Calculated properties

Crystal  Symmetry  Functional  Theoretical minimum vertical gap between the valence and conduction bands [eV]  Theoretical E$_g$^SOC [eV]
CaNb2O4  Pbcm  hybrid DFT (HSE06)  2.35  2.14